First-principles data

Task: estimate the r²SCAN result for LaYC4 in No. 12.
Answer: ħω_p (intraband, unscreened) 5.85 eV, smallest eigenvalue of the unscreened plasma frequency tensor 5.29 eV, position of the lowest plasmon resonance 3.17 eV, width of the transparency window above the plasmon 0.00 eV, plasmonic quality factor −ε1/ε2 at 633 nm 5.4 and solar absorptivity of the opaque material 23 %

Task: estimate the r²SCAN result for Ti4V2In5 in P2/m.
Answer: Vzz(V) 10.1 ×10²¹ V/m², V quadrupolar asymmetry parameter ηQ 0.18, magnitude of e²qQ/h at the V site 12.7 MHz and highest pure quadrupole resonance frequency of vanadium 2.72 MHz

Experimentally, Mn2O3 (ζ, perovskite, P-1) has a band gap of 0.45 eV (direct).
Q: What does r2SCAN+U give for Mn2O3 in C2/c?
A: The calculated E_gap is 1.07 eV.

Task: estimate the r²SCAN result for T′-La2PdO4 in No. 139.
Answer: spectral reflectance R(λ) at 450 nm 16 %, spectral reflectance R(λ) at 550 nm 14 %, spectral reflectance R(λ) at 633 nm 12 % and spectral reflectance R(λ) at 650 nm 12 %

Q: What does r²SCAN give for MnRhAs6 in C2/m?
A: The maximum local spin magnetic moment μ_spin within a sphere is 2.97 μ_B, the mean spin splitting ⟨ΔEs⟩ of the filled bands (topmost 1 eV) is 0.078 eV, the mean spin-splitting energy over the first 1 eV of the unoccupied bands is 0.13 eV, the highest degree of spin polarisation of an electric current is 11 % and the energy of the lowest competing magnetic order relative to the lowest altermagnetic order is 64 meV per magnetic atom.

Q: What does r²SCAN give for ErP5O14 (erbium pentaphosphate) in No. 62?
A: The formation energy is -2.54 eV atom⁻¹.

Q: What does r²SCAN give for Co2Ni9Pd in No. 123?
A: The Drude plasma energy ħΩ_p is 6.09 eV, the rms electron group velocity at EF is 3.81 ×10⁵ m/s, the figure of merit ρ0λ is 7.23 ×10⁻¹⁶ Ω m², the ωp,min is 6.07 eV, the maximum Drude plasma frequency is 6.10 eV and the figure of merit ρλ along the optimal transport axis is 7.10 ×10⁻¹⁶ Ω m².

Q: What does r2SCAN+rVV10 give for C16H8O8Th in No. 15?
A: The me* is 1.50 mₑ.

Task: estimate the r²SCAN result for Ti3RhZn2 in No. 99.
Answer: calculated E_gap 0.00 eV

Task: estimate the r²SCAN result for Ta6NbRu5 in No. 71.
Answer: real permittivity ε′ at 633 nm 7.3 and imaginary part of the dielectric function at 633 nm 30

Task: estimate the r²SCAN result for LaCoNi2 in No. 160.
Answer: interband contribution to ε2 at 0.5 eV 66, interband contribution to ε2 at 0.75 eV 60, interband contribution to ε2 at 1 eV 43, interband contribution to ε2 at 1.25 eV 26, interband contribution to ε2 at 1.5 eV 25 and interband contribution to ε2 at 2 eV 19

Task: estimate the r2SCAN+rVV10 result for Cs4AsBr in No. 15.
Answer: energy above the hull (EAH) 43 meV/atom, cohesion energy 2.23 eV atom⁻¹ and mass density 3.79 g/cm³

Task: estimate the HSE result for BaAgSnTe3 in No. 11.
Answer: calculated E_gap 0.00 eV

Task: estimate the r²SCAN result for SrFe4P12 in No. 204.
Answer: Sr 4d partial density of states at the Fermi level per eV per Sr atom 0.082, Fe 3d partial density of states at the Fermi level per eV per Fe atom 1.24 and P 3p partial density of states at the Fermi level per eV per P atom 0.15

Q: What does r²SCAN give for Ti2NiPdCu2Al2 in No. 115?
A: The nearest-neighbour Ti–Cu distance is 2.55 Å, the nearest-neighbour Ti–Ni distance is 2.55 Å, the nearest-neighbour Cu–Al distance is 2.58 Å, the nearest-neighbour Ni–Al distance is 2.58 Å and the nearest-neighbour Pd–Al distance is 2.63 Å.

Task: estimate the r²SCAN result for ScMnCu4Al2 in No. 123.
Answer: average Bader charge of Sc 1.49 e, average Bader charge of Mn 0.63 e, average Bader charge of Cu -1.05 e and average Bader charge of Al 1.04 e